LiNaBF5 (C2/c)
functional: HSE
remark: doubtful: it includes the strain energy of another functional's geometry
excess enthalpy over a mechanical mixture of I41/amd Li2BF5 and I41/amd Na2BF5: -0.765 meV per atom